Task: estimate the PBEsol on r2SCAN+rVV10 geometries result for a free-standing (111) film of 5 cation layers cut from polar orthorhombic (Pca21) ZrO2 (polar axis c, with 4 H2O taken up on each face and 1 × (H⁺ taken off on the positive face and H⁺ added on the negative face) per 46 Å² cell) (remark: not checked against measurements; some molecules are loosely bound and turn easily; sensitive to the arrangement of H).
Answer: electron potential energy in vacuum outside the positive polar surface minus that outside the negative one 0.81 eV

Task: estimate the r2SCAN+rVV10//rev-vdW-DF2 result for the reaction Mo((CH3)3CNH2)N* → MoN* + (CH3)3CNH2* on Mo/N-terminated β-Mo2N(001) (remark: the same calculation in rev-vdW-DF2 missed its lab check; the saddle has no imaginary mode on a rigid slab; an earlier saddle may be higher; the saddle is mainly another motion than the bond's breaking).
Answer: barrier height from the adsorbed reactant to the transition state 0.46 eV

Task: estimate the PBEsol result for a pair made of a substitutional N impurity at the C site and a C monovacancy in 4H-silicon carbide (in the lowest form on its migration path) (remark: a rival form or path lies close; the pair may not be bound; the supercell may bias an open shell's anisotropy; not checked against measurements).
Answer: lowest principal value of the elastic dipole tensor for q = +2, EF = E_VBM (positive = expansive) -11.8 eV, second-largest principal value of the elastic dipole tensor Pij at q = +2 with the Fermi level at the valence band edge (positive sign for expansion) -6.2 eV and maximum eigenvalue of the elastic dipole tensor Pij for q = +2 and EF = E_VBM (positive = expansive) 3.1 eV

Q: What does RPBE//rev-vdW-DF2 give for the reaction Ru(acac)* → Ru* + acac* on Ru(0001) (acac: acetylacetonate) (remark: this method puts whole depositions too far uphill)?
A: The energy of reaction with all species adsorbed separately is 0.70 eV.

Task: estimate the transition-state theory on ωB97M(2)//PBE0-D3(BJ) result for the gas-phase reaction SnCl3(NHMe) → SnHCl3 + HN=CH2 (remark: not checked against measurements).
Answer: log10 of the high-pressure-limit unimolecular rate constant k∞ in s⁻¹ at 200 °C -16.3, log10 of the high-pressure-limit unimolecular rate constant k∞ in s⁻¹ at 300 °C -11.2 and log10 of the high-pressure-limit unimolecular rate constant k∞ in s⁻¹ at 400 °C -7.6

Q: What does rev-vdW-DF2 give for an ordered monolayer of the alcohol C8H18O (R-OH → RO* + H*, R = octyl, H* on a surface anion) on bare Cu2O(111) (3.23 molecules per nm², 1 per cell) (remark: not checked against measurements; a non-stoichiometric surface may be more stable; protons moved, so the layer isn't quite the equation's product; includes a rearrangement of the surface)?
A: The energy of reaction per attached molecule starting from the unfunctionalised substrate and the gas (negative if downhill) is -1.76 eV and the energy change per unit area on reaction of the gas with the uncoated surface (negative if energy is released) is -5.7 eV/nm².

Task: estimate the HSE06 on r2SCAN+rVV10 geometries result for Zr in place of Hf at the 180° domain wall on (010) in polar orthorhombic (Pca21) HfO2 (with the tetragonal pattern reversed and the polar layers in register, which is locally Pbca, at +1% biaxial strain across the polar axis, charge 0, defect at (0, 0, 0) of the non-polar parent's cell, one defect per 53 Å² of wall) (remark: not checked against measurements).
Answer: Eb to the domain wall (positive if attractive) 0.000 eV and abs(ΔE) between the two domains 0.000 eV

Q: What does r²SCAN give for an unsupported (110) film with a thickness of 3.05 nm, made of nickel disilicide (space group Fm-3m) (16 atomic layers, 300 K, current along [001]) (remark: not checked against measurements)?
A: The conductance per unit width in the ballistic limit is 19.1 G₀/nm, the ballistic conductance per unit cross-sectional area is 0.485 ×10¹⁵ S/m², the ballistic conductance per area normalized to the bulk value is 0.929 and the conductivity relative to bulk at the same constant relaxation time is 0.784.

Task: estimate the RPBE ΔSCF on r2SCAN+rVV10 geometries result for a Cl atom (in Cl3MoO; bonded to Mo) of reacted MoOCl4 (split into Cl3MoO (on Ir) and Cl (on Ir)) on bare Ir(111) (coverage 0.98 per nm²) (remark: not checked against measurements; other products may be lower; a charge-transfer final state, so the main line may lie higher).
Answer: ΔBE(Cl 2p3/2) vs. Cl bonded to Mo in MoOCl4(g) (adsorbate-free surface work function Φ added) -2.29 eV

Task: estimate the transition-state theory on r2SCAN+rVV10 result for the reaction O-H* + Ru(tmm)(CO)3 → O-Ru(CO)3(tmm·H)* (Ru(tmm)(CO)3 = tricarbonyl(trimethylenemethane)ruthenium) at a full inhibitor layer of butanethiol (bound by BuSH + OH* → C4H9S* + H2O; 3.1 per nm²), less one molecule per cell, on amorphous Ta2O5 with 4.7 OH per nm² (1.27 nm² cell, gas at 10 Pa) (remark: not checked against measurements; an unconfirmed saddle; one patch of a glass that a learned potential made; the slab has a lower form; with estimated vibrations).
Answer: Arrhenius activation energy at 250 °C, relative to the adsorbed state 0.84 eV, log10(A / s⁻¹) for the reaction from the adsorbed state at 250 °C 12.4, log10 of the rate constant from the adsorbed state in s⁻¹ at 250 °C 4.3, log kb (base 10, backward reaction, s⁻¹) at 250 °C 5.3 and log10 of the site-normalised forward rate (s⁻¹) at 250 °C, reverse step neglected -0.8

Task: estimate the rev-vdW-DF2 result for an ordered monolayer of the thiol C6HF5S (R-SH → RS* + ½ H2, R = pentafluorophenyl) on bare Cu(111) (2.6 molecules per nm², 1 per cell) (remark: this kind of calculation missed its lab check; without the metal adatoms that real thiolates bind; such changes were mostly too negative).
Answer: work function difference (coated minus uncoated) 0.13 eV

Q: What does r2SCAN+rVV10 give for antipolar Pbca-ZrO2 with 3.12% of the host cations replaced by aluminum and 3.12% by tantalum (stress-free, one quasi-random Zr30AlTaO64 cell)?
A: The average effective coordination number of O is 3.4 and the mean bond length of oxygen atoms is 2.135 Å.

Task: estimate the PBE0-D3(BJ) result for gaseous SnH2(NMe2)2.
Answer: molecular dipole 0.39 D, HOMO level -5.91 eV, calculated HOMO-LUMO separation 5.65 eV, ZPE 463.2 kJ mol⁻¹, standard absolute molar entropy, 298 K 438 J/(mol K) and harmonic IR peak position of the most intense band 2949 cm-1

Q: What does rev-vdW-DF2 give for a layer of surface-bound OH on (010)-oriented NiSi with nickel–silicon termination (unit cell with b < a < c) (1.16 nm² cell) (remark: the surface itself rearranges; lies above a mixture of thinner and denser layers in rev-vdW-DF2)?
A: The work function at a coverage of 9.5 per nm² is 4.75 eV and the average Bader charge per adsorbate at a coverage of 9.5 nm⁻² is -0.77 e.

Q: What does HSE06 give for interstitial O in amorphous In-Ga-Zn oxide (In:Ga:Zn = 2:3:1) (at a site where it rests at charge 0 as a peroxide ion, with O bonded to Ga at 1.94 Å, In at 2.25 Å, Ga at 2.29 Å, and O bonded to In at 2.21 Å, In at 2.35 Å) (remark: a learned potential made the glass; not checked against measurements, and a related check on crystals missed; one site in one model)?
A: The (0/2-) CTL above the VBM is 1.45 eV.

Q: What does ωB97X-D3(BJ) give for gaseous SnFBr3 (name: tribromofluorotin)?
A: The Sn-F internuclear distance is 1.899 Å, the Sn–Br distance (center to ligand) is 2.412 Å, the θ(Br–Sn–Br) is 112 degrees and the θ(Br–Sn–F) is 107 degrees.

Task: estimate the RPBE-D3//r2SCAN+rVV10 result for β-phase Si3N4(0001) with 6.0 NH2 and 6.0 NH per square nanometre and ClF3 adsorbed on it (coverage 0.67 per nm², intact) (remark: not checked against measurements; at best metastable, as a reacted form is lower in r2SCAN+rVV10).
Answer: adsorption energy, defined as E(adsorbate/surface) − E(surface) − E(free adsorbate) -1.36 eV

Task: estimate the HSE06-D3(BJ)//r2SCAN+rVV10 result for the reaction Sn* + F* + HI(g) → SnI* + HF(g) at a top Sn atom (originally bonded to 6 F) on SnF4 surface with (001) orientation (1.65 nm² cell) (remark: not checked against measurements).
Answer: ligand-uptake reaction energy -0.85 eV

Task: estimate the HSE06 (partly with r2SCAN force constants) + T-matrix and Boltzmann transport result for a substitutional B impurity at the Mg site in magnesium oxide (charge -1, B relaxed off the site, no free-carrier scattering, 1e20 defects/cm³) (remark: the same calculation in r2SCAN missed its lab check on dopants that give free carriers; the defect's scattering is probably a little low).
Answer: lattice thermal conductivity κL at 300 K for a boundary mean free path of 20 nm 15.2 W/mK, lattice thermal conductivity κL at 300 K for a boundary mean free path of 100 nm 22.3 W/mK and lattice thermal conductivity κL at 300 K for a boundary mean free path of 1000 nm 29.4 W/mK

Task: estimate the r²SCAN result for an O atom (bonded to 2 In, 1 Ga and 1 Zn; 2.95 Å from the defect) at an O vacancy holding one H (charge -1; as H on metal; the missing O was bonded to 3 In and 1 Ga; nearest metals In at 2.1 Å, In at 2.3 Å, Ga at 2.4 Å, In at 2.6 Å and Ga at 3.7 Å) in amorphous InGaZnO4 (remark: such values missed their lab check; a learned potential made the glass; metals trap two of the electrons, and in HSE06 such forms are almost never as stable as charge +1).
Answer: electric quadrupole coupling constant C_Q of the O-17 nucleus 3.78 MHz and quadrupolar asymmetry parameter ηQ 0.74

Q: What does transition-state theory on optB88-vdW//r2SCAN+rVV10 (no better than guessing on published processes) give for the initial uptake of bis(ethylcyclopentadienyl)ruthenium after the inhibitor N,N-dimethylaniline (100 Pa; a full layer wherever it stays) on bare Ru(0001) versus amorphous Si3N4 with 4.3 NH2 and 4.3 NH per nm² (precursor at 10 Pa) (remark: r2SCAN+rVV10 missed its lab check on sticking probabilities; first steps on ideal surfaces, not a film's selectivity; one patch of a glass that a learned potential made; the slab has a lower form; this approach missed its lab check on selectivity; uptake on Ru(0001) is rough; uptake on Si3N4 is rough)?
A: The base-10 logarithm of the uptake rate on Ru(0001) relative to Si3N4 at 150 °C is 8.1, the base-10 logarithm of the uptake rate on Ru(0001) relative to Si3N4 at 250 °C is 6.5 and the base-10 logarithm of the uptake rate on Ru(0001) relative to Si3N4 at 350 °C is 5.5.

Q: What does ωB97X-D3(BJ) give for the ligand-exchange pathway from SiH2I2 + SiH2Cl2 to SiHClI2 + SiH3Cl in the gas phase?
A: The ΔSr(T = 298 K, P = 1 bar) is 0.2 J/(mol K) and the zero-point energy correction to the reaction enthalpy is -1.7 kJ mol⁻¹.

Task: estimate the ωB97X-D3(BJ) result for gaseous BHEt2 (name: diethylborane).
Answer: Hirshfeld charge q(B) 0.18 e, Hirshfeld net atomic charge of the lone H substituent at the central B -0.07 e and net Hirshfeld charge on each C2H5 ligand -0.05 e

Task: estimate the transition-state theory on rev-vdW-DF2//r2SCAN+rVV10 result for the reaction O-H* + Hf(NO3)4 → O-Hf(NO3)3* + HNO3 on a-MoO3 surface (4.1 OH nm⁻²) representing the native oxide of molybdenum (1.46 nm² cell, gas at 10 Pa) (remark: this method missed its lab check on sticking probabilities; one patch of a glass that a learned potential made).
Answer: Arrhenius activation energy at 250 °C, relative to the adsorbed state 0.33 eV, log10 of the rate constant from the adsorbed state in s⁻¹ at 250 °C 10.9 and log10 of the probability of reaction per gas-surface collision at 250 °C -0.6